When LaZn₂As₂ in P3̄m1, No. 164 is calculated with LDA, the electronic DOS in a window of about ±0.2 eV centered on the Fermi energy is 0.362 states/eV per atom.

When In₃Zr in I4/mmm, No. 139 (-1.2% equibiaxial strain in (001)) is calculated with MS-PBEl, the electronic DOS in a window of about ±0.2 eV centered on the Fermi energy is 0.320 states/eV per atom, the Fermi-surface average of vF is 7.008 10⁵ m/s, the energy relative to the unstrained structure is 4.286 meV per atom and the direction-averaged in-plane stress σip (positive for tension) is -2.572 GPa.